With DFT-r2SCAN, we obtain for BiY$_5$ (Cmmm, orthorhombic) a CIE L* of 74, a redness (a*) of 3, a CIELAB yellow-blue coordinate b* of 0.00 and a CIE 1976 a,b chroma of 3.
With DFT-r2SCAN, we obtain for Ag$_2$AlAu$_4$Y (R$\bar{3}$m, rhombohedral) a CIE L* of 87, a redness (a*) of -1, a CIELAB yellow-blue coordinate b* of 2 and a CIE 1976 a,b chroma of 2.
Calculations on Ca$_3$Ge$_4$Ni$_2$ (C2/m, monoclinic) with DFT-r2SCAN yield a CIE L* of 73, a redness (a*) of 2, a CIELAB yellow-blue coordinate b* of 7 and a CIE 1976 a,b chroma of 8.
With r²SCAN+rVV10, we obtain for CuILa (P$\bar{3}$m1, trigonal) a CIE L* of 51, a redness (a*) of 2, a CIELAB yellow-blue coordinate b* of -10 and a CIE 1976 a,b chroma of 10.